DFT results

hexagonal Ga2S3 (space group P61), B substituting for Ga (site 2 of 2), 1 in 12 by r²SCAN => substitution energy E_sub 1.34 eV
SnGe7C2 (space group I-4m2, no. 119) by r²SCAN => volume 19.1 Å3/atom
ZrTi3N4 (zirconium titanium nitride) (space group I4/mmm, no. 139), (1 0 0) surface, 8.6 Å slab by r²SCAN => work function Φ 2.38 eV
ilmenite-type ZnSnO3 (space group R-3), (10-11) surface, 4.4 Å film by vdW-DF-C09 => VBM depth below vacuum 6.69 eV
InMg2PN4 (space group Pmn2_1, no. 31) by HISS => calculated maximum bandgap in the neighbourhood of the Fermi energy 4.228 eV, calculated energy gap between occupied and unoccupied states 4.228 eV
Fe3CoNi6 intermetallic (space group P2_1/m, no. 11), (0 1 0) surface, 8.0 Å slab by WC => magnetization M 1.42 μ_B/atom
Zn2SrGeSi(1 0 0) surface (space group I4mm, no. 107), 4.3 Å slab by r²SCAN+SOC => electronic DOS in a window of about ±0.2 eV centered on the Fermi energy 0.315 states/eV per atom
AlN (aluminum nitride) (space group Fm-3m, no. 225), point defect Mn_Al, 1 of 16 replaced by OFR2 => net spin magnetisation per cell 2 μ_B, maximum local spin moment 1.840 μ_B
Rb3AuI2 (rubidium gold iodide) (space group I4/mmm, no. 139), (1 0 0) surface, 10.2 Å slab by WC => VBM depth below vacuum 4.66 eV
Sr6GeN2(0 1 0) surface (space group C2/m, no. 12), 5.3 Å slab by optB88-vdW => calculated energy band gap 0.00 eV
SrMgNiGa intermetallic (space group R3m, no. 160), (11-20) surface, 8.5 Å slab by HSE12s (remark: doubtful: it includes the strain energy of another functional's geometry) => specific surface energy 0.81 J/m^2
K2TeI4 (space group I4/mmm, no. 139) by HSE => bulk modulus 8 GPa
Na2SrO2 (sodium strontium oxide) (space group P-3m1, no. 164), (11-20) surface, 5.6 Å slab by LDA => electron affinity (EA) 1.84 eV
CaBi2HfO6 (calcium bismuth hafnium oxide) (space group R3, no. 146), point defect Ge_Bi (site 2 of 2), 1 of 6 replaced by r²SCAN => substitution energy E_sub 1.24 eV
Fe3Co2 (space group I4/mmm), (001) surface, 7.0 Å film by MACE-MPA-0 (machine-learned potential) => specific surface energy 2.58 J/m^2
RbFeSe2 (space group C2/c), neutral Fe vacancy, 32-atom cell by r²SCAN0 (remark: doubtful) => calculated maximum bandgap in the neighbourhood of the Fermi energy 0.850 eV
PbMn2Cl6 (lead manganese chloride) (space group P-31m, no. 162) by PET-OMat-S (machine-learned potential) => ΔEf -1.31 eV per atom
Ruddlesden-Popper ZrBa2O4, point defect Ca_Ba, 1 of 10 replaced by GGA-PBEsol => substitution energy E_sub 0.45 eV
Mg2SiO4 (space group Fddd), (001) surface, 13.5 Å film by HISS (remark: doubtful: it includes the strain energy of another functional's geometry) => specific surface energy 1.25 J/m^2
TiTaMoAl intermetallic (space group P4mm, no. 99) by GGA-PBEsol => bulk modulus 169 GPa
L12 Pt3Mn(3 1 1) surface (space group Pm-3m, no. 221), 7.0 Å slab by r²SCAN => magnetization M 1.19 μ_B/atom
1T-NbTe2, two-dimensional (2D) nanosheet, 4 monolayers by HISS => work function Φ 4.82 eV
In2Al3As5 (indium aluminum arsenide) (space group Cm, no. 8), (0 1 0) surface, 8.3 Å slab by r²SCAN+rVV10 => VBM depth below vacuum 5.47 eV
RuB2 (space group Pmmn) by rev-vdW-DF2 => electronic DOS in a window of about ±0.4 eV centered on the Fermi energy 0.255 states/eV per atom
Zn2In2O5 (space group R3m), Se substituting for O (site 5 of 5), 1 in 20 by HISS => calculated maximum bandgap in the neighbourhood of the Fermi energy 2.369 eV, calculated energy gap between occupied and unoccupied states 2.369 eV; vs measured: Zn2In2O5 (phase not stated): band gap = 2.8 eV (n-type conducting)
La5Cu4Zn intermetallic (space group P4/mmm, no. 123) by GGA-PBEsol => electronic DOS in a window of about ±0.2 eV centered on the Fermi energy 1.060 states/eV per atom
PdNi3 intermetallic (space group R-3m, no. 166), (11-20) surface, 3.9 Å slab by GGA-PBEsol => specific surface energy 2.30 J/m^2
Rh6SrSiAs3 (space group P-6m2, no. 187), neutral point defect As_Rh (12-fold site), 33 atoms per supercell by OFR2 => electronic DOS in a window of about ±0.4 eV centered on the Fermi energy 0.465 states/eV per atom
Sn3Sb2As (space group I4/mmm, no. 139), neutral point defect Sn_As, 30-atom supercell, elemental reference states by HSE (remark: doubtful: it includes the strain energy of another functional's geometry) => ΔEf 0.23 eV
Zr5Ga2Sb (zirconium gallium antimonide) (space group Fmmm, no. 69), neutral point defect Ga_Zr (11-fold site), 32-atom supercell, elemental reference states by vdW-DF2 (remark: doubtful: it includes the strain energy of another functional's geometry) => ΔEf 0.88 eV
SC16 GaAs, point defect Fe_Ga, 1 of 16 replaced by WC (remark: doubtful: it includes the strain energy of another functional's geometry) => substitution energy E_sub 1.69 eV
Pd2TeSe3 (space group Pc, no. 7), neutral point defect Se_Pd (next to 4 Se and 2 Te), 24-atom supercell, elemental reference states by OFR2 (remark: doubtful: it includes the strain energy of another functional's geometry) => ΔEf 2.28 eV